Computed values

- VRuIrGa in F-43m, (110) surface, 4.2 Å film: r2SCAN surface energy σ 2.0 J/m2
- (100)-oriented tetragonal Ca1 Ga2 Pt2 surface in I4/mmm, thickness t = 8.2 Å: optB88-vdW (remark: doubtful: it includes the strain energy of another functional's geometry) surface energy σ 1.1 J/m2
- (110)-oriented tetragonal Ta1 Ti2 Zn1 surface in P4/mmm, thickness t = 4.5 Å: BEEF-vdW (remark: doubtful: it includes the strain energy of another functional's geometry) surface energy σ 1.9 J/m2
- (10-10)-oriented hexagonal Nb1 Ni2 surface in P6$_3$/mmc, thickness t = 12.3 Å: HSE03 (remark: doubtful: it includes the strain energy of another functional's geometry) surface energy σ 2.3 J/m2
- (110)-oriented cubic Ba2 Ga1 Sn6 surface in Fm-3m, thickness t = 14.4 Å: HSEsol (remark: doubtful: it includes the strain energy of another functional's geometry) surface energy σ 0.4 J/m2
- InGaAlAs3 in P3m1, (11-20) surface, 4.1 Å film: SCAN (remark: doubtful: it includes the strain energy of another functional's geometry) surface energy σ 0.5 J/m2
- (11-20)-oriented trigonal Ba1 Ir1 O6 Sc1 surface in P312, thickness t = 8.0 Å: r2SCAN+rVV10 surface energy σ 0.9 J/m2
- (10-10)-oriented hexagonal B6 Hf1 Sc2 surface in P6/mmm, thickness t = 18.8 Å: PBEsol surface energy σ 3.3 J/m2
- LaAuCu2 in R3m, (11-20) surface, 4.3 Å film: r2SCAN surface energy σ 1.2 J/m2
- PtPd5Ag4 in P4/mmm, (110) surface, 5.9 Å film: r2SCAN surface energy σ 1.5 J/m2
- Ta2RuNiSn2 in I-42d, (110) surface, 4.3 Å film: r2SCAN surface energy σ 2.0 J/m2
- (100)-oriented orthorhombic ditantalum silicide surface in Pnma, thickness t = 16.8 Å: PET-OMat-S (machine-learned potential) surface energy σ 2.9 J/m2
- LaPt3Al2 in Cmcm, (110) surface, 12.7 Å film: PBEsol surface energy σ 1.7 J/m2
- (001)-oriented tetragonal Ga2 Ge4 Ir4 Sr1 surface in I-42m, thickness t = 8.9 Å: r2SCAN+SOC (remark: doubtful: it includes the strain energy of another functional's geometry) surface energy σ 1.7 J/m2
- (11-20)-oriented 2H-YCuO$_2$ surface in P6$_3$/mmc, thickness t = 7.0 Å: r2SCAN surface energy σ 1.1 J/m2
- IrIn2 in I4/mcm, (101) surface, 8.5 Å film: r2SCAN+rVV10 surface energy σ 1.1 J/m2
- (10-10)-oriented trigonal Fe5 Sn1 surface in P-3m1, thickness t = 14.2 Å: HISS (remark: doubtful: it includes the strain energy of another functional's geometry) surface energy σ 1.8 J/m2
- (010)-oriented orthorhombic Ag4 Au1 In1 surface in Cmmm, thickness t = 12.5 Å: HSE12 (remark: doubtful: it includes the strain energy of another functional's geometry) surface energy σ 0.9 J/m2
- HfTiSi in Pnma, (010) surface, 9.1 Å film: PBEsol surface energy σ 2.4 J/m2
- (110)-oriented Heusler ZrCu$_2$In surface, thickness t = 4.5 Å: PBEsol surface energy σ 1.6 J/m2
- CaTiN2 in Pmmn, (100) surface, 3.6 Å film: r2SCAN surface energy σ 1.2 J/m2
- (110)-oriented tetragonal ordered TaW$_{0.2}$Mo$_{0.8}$ surface in P4/mmm, thickness t = 4.5 Å: SevenNet-l3i5 (machine-learned potential) surface energy σ 2.3 J/m2
- ZrSnS4 in Imma, (110) surface, 5.1 Å film: rSCAN (remark: doubtful: it includes the strain energy of another functional's geometry) surface energy σ 0.4 J/m2
- (010)-oriented monoclinic ordered GaP$_{0.75}$Sb$_{0.25}$ surface in Cm, thickness t = 7.9 Å: PBEsol surface energy σ 0.7 J/m2
- (100)-oriented tetragonal Fe1 Ge2 Nb1 surface in P4/nmm, thickness t = 3.6 Å: PBEsol surface energy σ 1.7 J/m2
- (110)-oriented tetragonal Pt2 Ru1 Sc3 surface in P4/mmm, thickness t = 9.3 Å: optPBE-vdW (remark: doubtful: it includes the strain energy of another functional's geometry) surface energy σ 1.6 J/m2
- Ba2AgCu in P21/m, (010) surface, 9.3 Å film: LDA (remark: doubtful: it includes the strain energy of another functional's geometry) surface energy σ 0.8 J/m2
- (100)-oriented tetragonal In1 Np2 Pt2 surface in P4/mbm, thickness t = 11.4 Å: PBEsol surface energy σ 1.7 J/m2
- (010)-oriented orthorhombic Ce1 Ir1 Sb1 surface in Pnma, thickness t = 4.5 Å: MS-B86bl (remark: doubtful: it includes the strain energy of another functional's geometry) surface energy σ 1.0 J/m2
- (110)-oriented cubic Mg1 Ti1 Zn2 surface in Fm-3m, thickness t = 6.7 Å: LDA (remark: doubtful: it includes the strain energy of another functional's geometry) surface energy σ 1.5 J/m2
- Hf2TiNi in P4/mmm, (110) surface, 4.4 Å film: r2SCAN+rVV10 surface energy σ 1.9 J/m2
- RuBiO4 in P21/c, (001) surface, 11.0 Å film: PBEsol surface energy σ 0.6 J/m2